Within DFT (r2SCAN), intermetallic CaTiGa4 (space group P6/mmm, #191) is found to have a density of states within about 0.2 eV of the Fermi level of 0.601 states/eV per atom.